Calculated properties

According to HISS+SOC, L12 MgAl$_3$ (at the lattice parameters of MgGa$_3$) (remark: doubtful) has a mean Fermi velocity of 15.24 10⁵ m/s.